## HfNbNiSi₂ [No. 12], Mn atom occupying a Ni lattice site, 1-in-6 replacement
r2SCAN results
lattice parameter a: 9.538 Å
b: 3.834 Å
lattice constant c: 9.261 Å
doped-site bond distance d_avg, averaged over the 4 nearest neighbours: 2.294 Å
relative variation of the volume per atom: 0.286 %